First-principles data

We ran r2SCAN+D4 on monoclinic Al2S2Se (#12) and found that its hole mass (harmonic mean over directions) is 0.653 m_e.

When the (100) surface of Ba2LaRh (P4/nmm) (10.2 Å film) is calculated with DFT (r2SCAN), the mean distance to the nearest neighbour is 3.141 Å, the distance between the film's outermost nuclei is 9.012 Å and the shortest distance between two atoms is 2.577 Å.